Formula; Space group; Case; Method; Result; experimental value
La2Ga2As; R-3m; spin-orbit: if heavy; DFT-r2SCAN; 300 K resistivity of 8-nm-wide square nanowires from r2SCAN, corrected for spin-orbit interaction where applicable 83.2 μΩ-cm; -
rock-salt PbTe; Fm-3m; -; DFT-HSE06; min[E_VB1(k) − E_VB2(k)] for the top two valence bands near the VBM (HSE06) 0.84 eV; -
Bi3SbTe6; P2_1/m; -; DFT-HSE06; calculated band gap E_g 0.95 eV; -
CuScO2; Pna2_1; -; r²SCAN, with a core hole; "mean O 1s core-level binding energy from core-hole calculations 529.96 eV; span of 1s XPS binding energies over all oxygen sites 0.02 eV"; -
Cu3Au3Nb2Te8; R3m; temperature: 300; Boltzmann equation in PET-MAD, on a structure that the potential relaxed and DFT didn't; "mean lattice thermal conductivity κ_L at 300 K (BTE, machine learning potential) 1.98 W m-1 K-1; average isotopically pure lattice thermal conductivity at 300 K (BTE, machine-learning potential) 1.98 W m-1 K-1; mean relative phonon linewidth at 300 K (BTE, machine-learning potential) 2.36 %; coherence fraction κ_C/κ_L at 300 K (MLIP, BTE) 3.15 %; four-phonon scattering rate normalized to the total rate for heat-carrying phonons at 300 K (BTE with MLP force constants) 13.8 %; κ-weighted median phonon MFP (MLIP, BTE, 300 K) 131.5 nm"; -
Ti3Ni20P6; R3m; -; r²SCAN, from the Fermi surface; ⟨ħω_p⟩ 1.36 eV; -
MgSc3N4; Pm-3m; (1 0 0) slab; DFT-r2SCAN; γ_surf 1.25 J/m2; -
Ta4CoGe; Cmme; -; DFT-r2SCAN; bulk modulus B 222 GPa; -
Lu3Se2S2; C2/m; -; r²SCAN+rVV10; enthalpy of formation -2.18 eV atom⁻¹; -
LiInGa2; P4/mmm; (0 0 1) slab; DFT-r2SCAN; γ_surf 0.65 J/m2; -
Cd3Ge3Mo2O12; Ia-3d; -; r²SCAN+U; calculated minimum direct energy gap 1.31 eV; -
Ge3SiO8; Pmmm; temperature: 300, grain: 20; Boltzmann equation in PET-MAD, on a structure that the potential relaxed and DFT didn't; "coherence fraction κ_C/κ_L at 300 K (MLIP, BTE) 1.23 %; four-phonon scattering rate normalized to the total rate for heat-carrying phonons at 300 K (BTE with MLP force constants) 2.4 %; κ-weighted median phonon MFP (MLIP, BTE, 300 K) 54.4 nm; lattice thermal conductivity along the a axis at 300 K from the Boltzmann transport equation with a machine learning interatomic potential 28.47 W m-1 K-1; b-axis lattice thermal conductivity at 300 K (machine-learned interatomic potential, phonon BTE) 33.53 W m-1 K-1; lattice contribution to the c-axis thermal conductivity at 300 K from Boltzmann transport theory with a machine learning potential (MLP) 51.96 W m-1 K-1"; -
ThTc2SiC; Cmcm; -; DFT-r2SCAN; enthalpy of formation -0.59 eV atom⁻¹; -
Sc2TiCN2; P-3m1; -; DFT-r2SCAN; "calculated density 4.44 g/cm3; cohesive energy 6.50 eV atom⁻¹; D(E_F) 0.29 per eV per atom"; -
PbIn8O8; Fm-3m; (1 1 0) slab; DFT-r2SCAN; γ_surf 0.38 J/m2; -
GaS; P2/m; -; DFT-r2SCAN; bulk modulus B 34 GPa; GaS (P63/mmc): bulk modulus 37 GPa